Calculations on Ga2Cu4MnSc (P4/mmm) with DFT-r2SCAN yield a d ln M/d ln V of 0.40 and a bulk modulus of elasticity of 121 GPa.

With r2SCAN+U, we obtain for AgMn3O8 (C2/m) a d ln M/d ln V of -0.02 and a bulk modulus of elasticity of 56.1 GPa.

With DFT-r2SCAN, we obtain for FePt6Cu (P4/mmm) a d ln M/d ln V of 0.71 and a bulk modulus of elasticity of 246 GPa.

With DFT-r2SCAN, we obtain for In2AgSc3 (P4/mmm) a d ln M/d ln V of 0.48 and a bulk modulus of elasticity of 76.4 GPa.

With r2SCAN+U, we obtain for NiGeAsO6 (P-31c) a d ln M/d ln V of 0.02 and a bulk modulus of elasticity of 166 GPa.

With DFT-r2SCAN, we obtain for AlSrBa2Ge2 (Ibam) a d ln M/d ln V of 0.51 and a bulk modulus of elasticity of 26.7 GPa.

With DFT-r2SCAN, we obtain for Ag2MgAsS4 (I-4) a d ln M/d ln V of 5.10 and a bulk modulus of elasticity of 55.5 GPa.

Calculations on RhFeLaSi2 (I-4m2) with DFT-r2SCAN yield a d ln M/d ln V of 3.31 and a bulk modulus of elasticity of 108 GPa.

Calculations on Co2Zr2Hf3 (C2/m) with DFT-r2SCAN yield a d ln M/d ln V of 4.49 and a bulk modulus of elasticity of 116 GPa.

Calculations on Ti5WZn4 (P4/mmm) with DFT-r2SCAN yield a d ln M/d ln V of 2.74 and a bulk modulus of elasticity of 127 GPa.

With DFT-r2SCAN, we obtain for Cu2AgYSr2O7 (Ima2) a d ln M/d ln V of 1.51 and a bulk modulus of elasticity of 127 GPa.

Calculations on Sn2ScSr3O9 (P-3m1) with DFT-r2SCAN yield a d ln M/d ln V of 0.35 and a bulk modulus of elasticity of 153 GPa.

Calculations on MnTi(PO4)2 (R3) with r2SCAN+U yield a d ln M/d ln V of 0.04 and a bulk modulus of elasticity of 120 GPa.

With DFT-r2SCAN, we obtain for AlRu3Y2 (R-3m) a d ln M/d ln V of 2.07 and a bulk modulus of elasticity of 141 GPa.

Calculations on InTi6Hf (Amm2) with DFT-r2SCAN yield a d ln M/d ln V of 3.89 and a bulk modulus of elasticity of 102 GPa.

Calculations on Cu3SiO4 (I-42m) with DFT-r2SCAN yield a d ln M/d ln V of 0.03 and a bulk modulus of elasticity of 146 GPa.